Calculated properties

We ran r2SCAN+SOC on Al2Ba3N4 (space group C2/c) and found that its energy separation of the spin-split valence bands is 0.00 meV, its linear-in-k valence-band spin-splitting parameter is 0.00 eV Å, its SOC-induced conduction-band spin splitting is 0.00 meV and its spin-splitting parameter α of the conduction band is 0.00 eV Å. When Ag3VTe4 (space group Pmn21) is calculated with r2SCAN+SOC, the energy separation of the spin-split valence bands is 37 meV, the linear-in-k valence-band spin-splitting parameter is 0.62 eV Å and the SOC-induced conduction-band spin splitting is 0.00 meV. We ran r2SCAN+SOC on Ag2CeNa2S4 (space group C2/m) and found that its energy separation of the spin-split valence bands is 0.00 meV, its linear-in-k valence-band spin-splitting parameter is 0.00 eV Å, its SOC-induced conduction-band spin splitting is 0.00 meV and its spin-splitting parameter α of the conduction band is 0.00 eV Å. We ran r2SCAN+SOC on Ti3LiNaO7 (space group Fmmm) and found that its energy separation of the spin-split valence bands is 0.00 meV, its linear-in-k valence-band spin-splitting parameter is 0.00 eV Å, its SOC-induced conduction-band spin splitting is 0.00 meV and its spin-splitting parameter α of the conduction band is 0.00 eV Å. We ran r2SCAN+SOC on Ga2CuSe3Br (space group Cm) and found that its energy separation of the spin-split valence bands is 0.00 meV, its SOC-induced conduction-band spin splitting is 0.00 meV and its spin-splitting parameter α of the conduction band is 0.15 eV Å. We ran r2SCAN+SOC on AlIn2LaSe6 (space group C2/c) and found that its energy separation of the spin-split valence bands is 0.00 meV, its linear-in-k valence-band spin-splitting parameter is 0.00 eV Å, its SOC-induced conduction-band spin splitting is 0.00 meV and its spin-splitting parameter α of the conduction band is 0.00 eV Å. We ran r2SCAN+SOC on C8H8Br2O6 (space group P2_1/c) and found that its energy separation of the spin-split valence bands is 0.00 meV, its linear-in-k valence-band spin-splitting parameter is 0.00 eV Å, its SOC-induced conduction-band spin splitting is 0.00 meV and its spin-splitting parameter α of the conduction band is 0.00 eV Å. We ran r2SCAN+SOC on TiSnS3 (space group Pnma) and found that its energy separation of the spin-split valence bands is 0.00 meV, its linear-in-k valence-band spin-splitting parameter is 0.00 eV Å, its SOC-induced conduction-band spin splitting is 0.00 meV and its spin-splitting parameter α of the conduction band is 0.00 eV Å.